HSE06 predicts that Ti at the Al position complexed with Y at the Al position in wurtzite AlN (charge 0, spin 1/2, about Cs symmetry, nucleus: Y with 5 N at 2.16 to 2.90 Å, part of the defect, 3.14 Å from the atom with the most spin) (remark: hardly checked against measurements for such a metal; the isotropic part lacks core polarization) has a smallest-magnitude principal value of the ⁸⁹Y hyperfine tensor of 0.45 MHz, a ⁸⁹Y principal hyperfine coupling constant (intermediate in magnitude) of 2.79 MHz and a ⁸⁹Y HFC principal value (largest in magnitude) of 2.97 MHz. PBEsol predicts that the band of the Si-O stretch of OH bonded to Hf and Si (one mode per cell) at the reacting site before the step O-HfI3* + H2S → O-HfI2(SH)* + HI (earlier: HfI4 binds at O-H and loses I as HI) on (101) surface of α-cristobalite SiO2 with 4.9 Q³ silanols/nm² (in-plane cell area of 1.6 nm²) has an average length of the bonds undergoing the stretching vibration of 1.689 angstrom.